reaction Al(N(CH3)2)* + H* → Al* + HN(CH3)2* on Al-terminated Al3Ti(110) by harmonic transition-state theory on rev-vdW-DF2 (remark: this method missed its lab check on barriers; the saddle is only one stage's, and another may be higher; DFT didn't follow the whole path) → lg(k_rev/s⁻¹) at 300 °C, site-normalised, unit coverages 3.9
amorphous mixed oxide of indium, gallium and zinc in the atomic proportions 1:4:1, O atom (bonded to 2 In and 1 Ga; 2.66 Å from the defect) at an O vacancy (charge +2; the missing O was bonded to 1 In and 2 Ga; nearest metals In at 2.2 Å, Ga at 2.7 Å, Ga at 2.8 Å, In at 3.3 Å and Ga at 3.5 Å) by r²SCAN (remark: such values missed their lab check; a learned potential made the glass) → ¹⁷O C_Q 4.31 MHz, EFG asymmetry parameter η 0.29